DFT results

1. reactant complex (RC) of the silylation CuCl(g) + SiH2Cl2(g) → Cu(SiHCl2)(g) + HCl(g), singlet: ωB97X-D3(BJ) H-Cl distance (bond that the reaction forms) 4.04 Å, H-Cl Mayer bond order (bond that the reaction forms) 0.00
2. isolated slab of 6 cation layers cut parallel to the (100) plane of β-Ga2O3 (space group C2/m), indexed on a 12.2 × 3.0 × 5.8 Å cell, at -2% biaxial strain, bare: r2SCAN on r2SCAN+rVV10 geometries (remark: not checked against measurements) surface energy (mean of both faces, relative to the equally strained crystal) 0.60 J/m2, energy relative to the bulk β (C2/m) phase without strain 126.8 meV per cation, energy of the equally strained crystal that it was cut from relative to the bulk β (C2/m) phase without strain 20.6 meV per cation, magnitude of the difference between its faces' vacuum levels 0.00 eV
3. gas-phase reaction MoEt4 → MoHEt3 + C2H4: transition-state theory on ωB97M-V//PBE0-D3(BJ) (remark: not checked against measurements) log10 of the high-pressure rate constant in s⁻¹ (200 °C) -3.5, log10 of the high-pressure rate constant in s⁻¹ (300 °C) -0.8, log10 of the high-pressure rate constant in s⁻¹ (400 °C) 1.2
4. non-crystalline Ga-Zn oxide of metal composition Ga:Zn = 5:1, Zn atom (bonded to 4 O; to 5 O without the defect; 3.94 Å from the defect) at an O vacancy (charge 0; the missing O was bonded to 3 Ga; nearest metals Ga at 1.5 Å, Ga at 1.6 Å, Ga at 2.2 Å, Ga at 3.4 Å and Ga at 3.7 Å): r2SCAN (remark: such values missed their lab check; a learned potential made the glass) quadrupole coupling C_Q of ⁶⁷Zn 15.5 MHz, field-gradient asymmetry η 0.89
5. Hf0.5Zr0.5O2:(In,Ta) in the polar Pca2₁ phase, on 12.5% and 12.5% of cation sites respectively, stress-free, one quasi-random Hf12Zr12In4Ta4O64 cell, uniform polarization reversal with the polar and spacer layers swapping roles: r2SCAN (remark: not checked against measurements) switching barrier 37.0 meV per formula unit, energy of the reversed state relative to the start, with the dopants left in place -0.8 meV per formula unit, spontaneous polarization (half the charge switched along c) 50.7 μC/cm²
6. Ni substituting for Si at the coincidence interface of Si-terminated NiSi2(111) with Ti-terminated TiN(111), substituting for Si 1.0 Å from the interface plane, one antisite atom per 0.88 nm², matched at 7:12 surface cells, rotated by 10.9°, TiN strained by -2.8% and -2.8%: r2SCAN (remark: not checked against measurements; an idealized interface, with no sites tried inside the TiN) segregation energy from a substitutional site in bulk NiSi2 (negative if bound) 0.72 eV
7. aqueous cleavage of the Ga-O bond of Ga(OH)2(H2O)-OZn(OH)(H2O)2 (a cluster model of an oxide of In, Ga, Zn or Sn, such as IGZO or ITO) by acid hydrolysis with H3O⁺, 3 further explicit waters, etchant at 1 mol/L, hydrolysis: B3LYP-D4/C-PCM (remark: this method missed its lab check; the metal has fewer neighbors than in many solids, so may react far more easily than its film; the metal may hold too few waters; ωB97M-V's barriers on metals are below measured ones; forms with a further bridge, which can be much lower, were left out) Gibbs energy rise at 25 °C (between the two points that set ωB97M-V's barrier) 67.3 kJ/mol
8. a-In–Ga–Zn–O with cation ratio In:Ga:Zn = 2:1:1, O atom (bonded to 3 In and 1 Zn; to 2 In, 1 Ga and 1 Zn without the defect; 2.66 Å from the defect) at interstitial H (charge -1; as H on metal; nearest metals In at 1.8 Å, Zn at 1.9 Å, Zn at 1.9 Å, Zn at 2.3 Å and Ga at 3.2 Å): r2SCAN (remark: not checked against measurements; a learned potential made the glass; usually not the lowest form at this charge; without the cell's charged background, about 0.2 eV higher per unit of positive charge; with the core hole its sign may differ) initial-state O 1s binding-energy shift (relative to its element's mean in the defect-free film) -0.30 eV, initial-state O 1s binding-energy shift (relative to the same atom without the defect) -0.10 eV
9. m-HfO2, ruthenium at an interstitial site (Ru_i), charge +3, spin 1/2, about Ci symmetry, nucleus: Hf with 7 O at 2.03 to 2.28 Å and 1 Ru at 2.58 Å, 2.58 Å from the atom with the most spin, mean of 2 alike: PBEsol on HSE06 geometries (remark: hardly checked against measurements for such a metal; the isotropic part lacks core polarization) isotropic ¹⁷⁷Hf hyperfine coupling a -3.29 MHz, axial ¹⁷⁷Hf hyperfine coupling b (A∥ = a + 2b) 0.25 MHz
10. the aqueous reaction HF + Si(OH)3(OSi(OSiH3)3) → SiF(OH)3 + Si(OH)(OSiH3)3, undissociated molecules at 1 mol/L in pure water, no explicit solvent: PBE0-D3(BJ)/SMD//B3LYP-D4 (remark: checked against only a few measurements; the continuum hydrates HF too weakly) Gibbs energy of reaction at 25 °C -28.5 kJ/mol
11. one In atom on free-standing graphene with a 21.8° tilt boundary of pentagons and heptagons: HSE06+rVV10 on r2SCAN+rVV10 geometries (remark: the same calculation in r2SCAN+rVV10 missed its lab check) binding energy (at its deepest site, against the free atom, positive if bound) 1.59 eV, energy relative to the free atom (at the transition state for passing through) 7.84 eV, energy relative to an adatom on the pristine sheet (at its deepest site) -0.65 eV, energy relative to an adatom on the pristine sheet (at the transition state for passing through) 8.78 eV
12. the reaction CH3N(CH)CH2* + O* → CH3N(C)CH2* + OH* on Mo(110): RPBE//rev-vdW-DF2 activation barrier from the separately adsorbed reactants 1.18 eV
13. AsB (F-43m), in shear on (111) along [11-2], other stresses relaxed: r2SCAN shortest B-As distance (among the unstrained crystal's neighbours, at the highest stress) 2.04 Å, longest B-As distance (among the unstrained crystal's neighbours, at the highest stress) 2.22 Å
14. interstitial H in the near-interface region of the Al2O3/Al0.25Ga0.75N(0001) system, 1.2 Å into the amorphous Al2O3 from interface 1, the Ga face, (0001), of Al0.25Ga0.75N against Al2O3, bonded to 1 O at charge +1, bonded to 1 Al at charge -1: HSE06 (remark: one site in one model; the H stays a proton, with its electrons on the stack's own atoms) net spin moment (charge state 0) 1 μB, length of the H atom's shortest bond, to O (charge state 0) 0.965 Å, intrinsic atomic orbital (IAO) charge of the H atom (charge state 0) 0.39 e, largest Hirshfeld spin of one atom, on Ga (charge state 0) 0.42 μB
15. HfZrO4 (Pc), W on Hf's site, net spin 3 μB at charge -1 and 2 μB at charge -2: HISS (remark: one charge is never the lowest (negative U); this method missed its lab check) transition level above valence band (-1/-2) 5.93 eV, transition level below conduction band (-1/-2) 0.56 eV
16. H/Ru(0001) (1 ML, fcc hollow), surface Ru atom (bonded to 2 H and 9 Ru, and to Mo of the adsorbate; 0.7 Å above the adsorbate-free surface's top heavy atom) beside reacted Mo(NMe2)4 (turned into C8H25MoN4 (with H from the slab, on Ru)), coverage 0.99 per nm²: PBEsol ΔSCF on r2SCAN+rVV10 geometries (remark: its lab check passed, but had no case like this; other products may be lower) core-level Ru 3d5/2 binding energy (from the Fermi level, calibrated to one measured line) 279.95 eV, core-level Ru 3d5/2 binding-energy shift (relative to the substrate's own line) -0.04 eV